First-principles data

We ran r²SCAN on phosphorus pentaselenide in No. 43 (cell parameters taken from As2Se5) and found that its calculated electronic band gap is 2.32 eV. We ran MACE-MPA-0 (machine-learned potential) on SrLaZn2Si2 in No. 164 and found that its bulk modulus B0 is 56 GPa.